Computed values

With DFT (PBEsol), we obtain for ordered Al-for-Ru substitution (1 per 16 Ru sites) in Ru [#194] (Ru15Al (P-6m2), uncharged cell, stretched in the [0001] direction with all other strains free to relax) a true stress at 15% elongation of 35.7 GPa and a true stress at 17.5% elongation of 34.3 GPa.